Simulation summary

dipotassium monoxide (Pnma) by DD-PBE0 => calculated energy gap 4.8 eV
CsRhS<sub>2</sub> (cesium rhodium sulfide) (R3m) by DD-r2SCANH => calculated energy gap 2.1 eV
wurtzite cadmium monosulfide, shear strain of +4.5% between the [0001] and [11-20] directions by HSE06 => calculated energy gap 2.1 eV [observed: unstrained CdS (P63mc): band gap = 2.42 eV (bulk)]
Cd3BeS2Te2 (Pm), +1.5% biaxial strain in the (001) plane by PBEsol => calculated energy gap 0.4 eV
intermetallic MnPd<sub>4</sub>Cu<sub>3</sub>Ni (Fmm2), under 4 GPa pressure by HSE06 => calculated energy gap 0.0 eV
La<sub>8</sub>P<sub>3</sub>NS<sub>3</sub> (R-3m), (10-10) in-plane biaxial strain of +1% by PBEsol => calculated energy gap 0.0 eV
KYO<sub>2</sub> (potassium yttrium oxide) (P6<sub>3</sub>/mmc) by DD-r2SCANH => calculated energy gap 7.1 eV
Sc<sub>4</sub>Ta<sub>2</sub>O<sub>11</sub> (scandium tantalum oxide) (P-1) by HSE12s => calculated energy gap 5.5 eV
Al<sub>5</sub>PAs<sub>3</sub>Sb (C222), C2 ordering, 40% unlike pairs by PBEsol+D3(BJ) (remark: doubtful: a label or description may not fit the structure that was computed) => calculated energy gap 0.8 eV
indium monobismuthide (P4<sub>2</sub>/mnm) by PBEsol => calculated energy gap 0.0 eV
Ta2O5 (C2/m) by TPSSh => calculated energy gap 4.2 eV [observed: Ta2O5 (phase not stated): band gap = 3.85 eV (crystalline)]
NbIrGe (niobium iridium germanide) (P-42m) by PBEsol => calculated energy gap 0.0 eV
SnSbO4 (I-4m2) by PBEsol => calculated energy gap 0.0 eV
C<sub>2</sub>N<sub>2</sub>Te<sub>3</sub> (Pnma), (100) in-plane biaxial strain of +2.4% by HSE06+D3(BJ) => calculated energy gap 2.4 eV
intermetallic Ru<sub>4</sub>Pd<sub>4</sub>Ni (I4/mmm), +3% axial strain along [001] at fixed cross-section by LDA => calculated energy gap 0.0 eV
Al7P4Sb3 (R3), -3% biaxial strain in the (11-20) plane by vdW-DF-C09 => calculated energy gap 0.8 eV